Calculated properties

compound; space group; method; mh* (harmonic average over directions) [m_e]; ω_max(Γ) of the simulation cell [cm⁻¹]; ΔE_mix vs. Cm Hf₂ZrS₆ and Cm Hf₂ZrSe₆ [meV/atom]
Hf2ZrSe5S; Cm; r²SCAN; 0.663; 332.1; 1.093